Calculated properties

LiCuAl2Se4 (I-4) by r2SCAN+D4 (remark: doubtful: it includes the strain energy of another functional's geometry) => heat of formation -1.00 eV per atom
Co2AsTe2, two-dimensional (2D) nanosheet, double layer, interlayer rotation 180°, Te–Te eclipsed across the interface by r2SCAN+D3(BJ) => theoretical E_g 0.00 eV
orthorhombic CsAuHgSe2 (Cmme) by DFT-HSE06 => theoretical E_g 2.05 eV
PtNi3 (P63/mmc) by DFT-PBEsol => magnetic moment 0.59 Bohr magnetons per atom [experimental value: Ni0.75Pt0.25 (alloy): saturation moment per atom 0.44 μB]
β-CuCNS (P63mc) by r2SCAN-L => orientationally averaged effective hole mass (harmonic average) 0.838 m_0
orthorhombic Li2TaNbFe2Sn2 (Pmn21), (2+2) SL by MACE-MPA-0 (machine-learned potential) => mean atomic volume 14.2 Å^3/atom
tetragonal Cr4AsP (P4/mmm), (1+1) SL by DFT-PBEsol (remark: not the ground state) => magnetic moment 1.19 Bohr magnetons per atom
tetragonal SrCaMgGa7 (P-4m2), (2+2) SL by PET-OMat-S (machine-learned potential) => heat of formation -0.39 eV per atom
orthorhombic CrFeIrPt (Pmm2), (2+2) SL by MACE-MPA-0 (machine-learned potential) (remark: not the ground state) => heat of formation -0.17 eV per atom
tetragonal Zn3Co (I4/mmm) by MACE-MPA-0 (machine-learned potential) => heat of formation -0.03 eV per atom
NbWGa (I4mm) by DFT-PBEsol => mean atomic volume 16.0 Å^3/atom
rhombohedral IrPtAl2 (R-3m), (4+4) SL by v2-sregTM => density of electronic states g(E) within roughly 0.4 eV on either side of the Fermi level 0.356 states/eV per atom
Ag2AlInSe4 (Pm), 1 + 1 superlattice by SCAN+rVV10 => theoretical E_g 0.00 eV
triclinic InGaV2O8 (P-1), (2+2) SL by PET-MAD-S 1.6 (machine-learned potential) => K_0 140 GPa
orthorhombic SnPbO2 (Pmn21), (2+2) SL by r2SCAN+rVV10 => Pb–neighbour distance averaged over the 3 closest atoms 2.272 Å
cubic Y3ZnN (Pm-3m) by DFT-r2SCAN => heat of formation -0.95 eV per atom
SrPd2GaSi (P4/nmm) by DFT-HSE06 => heat of formation -0.82 eV per atom
rhombohedral ScNbN2 (R3m) by DFT-r2SCAN => cell parameter a 3.058 Å, lattice constant c 16.25 Å, D_calc 6.282 g/cm3, average distance from each atom to its closest neighbor 2.195 Å, Nb–neighbour distance averaged over the 6 closest atoms 2.226 Å
orthorhombic HfMn2AsP (Pmmn), (2+2) SL by PET-OMat-S (machine-learned potential) => mean atomic volume 14.1 Å^3/atom
zinc blende GaN by DFT-PBEsol => ε_s 10.5 [experimental value: static permittivity 9.4 (zincblende, 300 K)]
monoclinic HfFeIr2Co2AlGa (Pm), (2+2) SL by DFT-HSE06 => heat of formation -0.79 eV per atom
TiCo2Cu (P4/mmm) by TM (remark: doubtful: it includes the strain energy of another functional's geometry) => heat of formation -0.20 eV per atom
tetragonal DyCuOTe (P4/nmm) by r2SCAN-L => density of electronic states g(E) within roughly 0.4 eV on either side of the Fermi level 0.828 states/eV per atom, spin polarisation near the Fermi level -79.87 %, largest atomic spin magnetic moment 4.622 μ_B
trigonal NaAgCdSe2 (P3m1) by TPSS => heat of formation -0.60 eV per atom